Calculated properties

compound	space group	case	method	remark	result
ZnS	F-43m	[110] tensile deformation with full transverse and shear relaxation	GGA-PBEsol	-	true stress at 15% elongation 10.2 GPa; true stress at 17.5% elongation 10.9 GPa; true stress at 20% elongation 11.4 GPa; true stress at 22.5% elongation 11.7 GPa; true stress at 25% elongation 11.8 GPa; true stress at 27.5% elongation 11.7 GPa
RuSi	Pm-3m	under uniaxial strain perpendicular to (111), in-plane lattice parameters fixed	r2SCAN meta-GGA	-	true stress at 1.2% elongation 4.29 GPa; true stress at 3% elongation 10.1 GPa; true stress at 6% elongation 17.8 GPa
CdS	P6_3mc	WZ, [10-10] tension, other σij = 0	r2SCAN meta-GGA	-	true stress at 15% elongation 7.89 GPa; true stress at 17.5% elongation 8.86 GPa; true stress at 19.4% elongation 9.30 GPa; true stress at 20% elongation 9.41 GPa; true stress at 20.3% elongation 9.42 GPa
ZrAl3	I4/mmm	D0₂₃, [001] uniaxial tensile stress, other stress components relaxed to zero	GGA-PBEsol	-	true stress at 1% elongation 1.96 GPa; true stress at 2.5% elongation 4.69 GPa; true stress at 5% elongation 8.93 GPa; true stress at 7.5% elongation 12.8 GPa; true stress at 10% elongation 16.0 GPa; true stress at 12.5% elongation 18.5 GPa
V	Im-3m	in tension along [111], other stresses relaxed	GGA-PBEsol	-	true stress at 12.5% elongation 10.8 GPa; true stress at 15% elongation 14.7 GPa; true stress at 17.5% elongation 18.4 GPa; true stress at 20% elongation 21.8 GPa; true stress at 22.5% elongation 24.9 GPa; true stress at 25% elongation 27.7 GPa
NbAl3	I4/mmm	D0_22, constant P = −2 GPa, tension ∥ [100], other stress components relaxed, stress and strain relative to the hydrostatic reference	GGA-PBEsol	past the first instability in r2SCAN	true stress at 15% elongation 20.9 GPa; true stress at 15.6% elongation 20.4 GPa; true stress at 16.2% elongation 19.5 GPa; true stress at 17.5% elongation 2.26 GPa
Mo	Im-3m	ordered Sb-for-Mo substitution (1 per 16 Mo sites), charge-neutral Mo15Sb cell with Pm-3m symmetry, uniaxial tensile loading along [100], all other stress components relaxed to zero	r2SCAN meta-GGA	-	true stress at 13.7% elongation 24.1 GPa; true stress at 15% elongation 23.9 GPa; true stress at 17.5% elongation 21.8 GPa
TiO2	P4_2/mnm	rutile-type, tension parallel to [110] (other stress components fully relaxed)	GGA-PBEsol	past the first instability in r2SCAN	true stress at 1% elongation 3.95 GPa; true stress at 2.5% elongation 9.35 GPa; true stress at 5% elongation 17.0 GPa; true stress at 7.5% elongation 22.7 GPa; true stress at 10% elongation 26.4 GPa; true stress at 12.5% elongation 28.3 GPa
W	Im-3m	ordered Cu-for-W substitution (1 per 16 W sites), charge-neutral W15Cu cell with Pm-3m symmetry, uniaxial tensile loading along [100], all other stress components relaxed to zero	RPBE	-	true stress at 1% elongation 3.34 GPa; true stress at 2.5% elongation 7.85 GPa; true stress at 5% elongation 14.2 GPa; true stress at 7.5% elongation 18.7 GPa; true stress at 10% elongation 21.0 GPa; true stress at 12.5% elongation 21.5 GPa
Cu	Fm-3m	[211] tensile deformation with full transverse and shear relaxation	r2SCAN meta-GGA	-	true stress at 1% elongation 1.56 GPa; true stress at 2.5% elongation 3.84 GPa; true stress at 5% elongation 7.20 GPa; true stress at 7.5% elongation 9.97 GPa
Al	Fm-3m	pulled along [111] under a steady isostatic pressure of 8 GPa, otherwise free to deform, stress and strain zeroed after pressurization	GGA-PBEsol	past the first instability in r2SCAN	true stress at 17.5% elongation 16.1 GPa
CrSi2	P6_222	C40, tension ∥ [2-1-10], all other σij = 0	r2SCAN meta-GGA	-	true stress at 15% elongation 33.9 GPa; true stress at 17.5% elongation 34.7 GPa; true stress at 20% elongation 34.2 GPa; true stress at 22.5% elongation 31.9 GPa
BeSe	F-43m	in tension along [100], other stresses relaxed	RPBE	past the first instability in r2SCAN	true stress at 30% elongation 26.7 GPa; true stress at 32.5% elongation 28.0 GPa; true stress at 35% elongation 29.1 GPa; true stress at 37.5% elongation 30.1 GPa; true stress at 40% elongation 30.8 GPa; true stress at 42.5% elongation 31.4 GPa
Sn	I41/amd	white-tin-type structure, in tension along [001], other stresses relaxed	GGA-PBEsol	-	true stress at 1% elongation 0.78 GPa; true stress at 2.5% elongation 1.78 GPa
Ni2Al3	P-3m1	D5₁₃ lattice, pulled along [10-10], other five stress components held at zero	GGA-PBEsol	-	true stress at 1% elongation 2.18 GPa; true stress at 2.5% elongation 5.13 GPa; true stress at 5% elongation 9.30 GPa; true stress at 7.5% elongation 12.7 GPa; true stress at 10% elongation 15.2 GPa; true stress at 12.5% elongation 17.1 GPa
CoSi	P213	B20 structure, in tension along [110], other stresses relaxed	GGA-PBEsol	-	true stress at 1% elongation 3.12 GPa; true stress at 2.5% elongation 7.49 GPa; true stress at 5% elongation 13.8 GPa; true stress at 7.5% elongation 18.8 GPa; true stress at 10% elongation 22.9 GPa; true stress at 12.5% elongation 25.6 GPa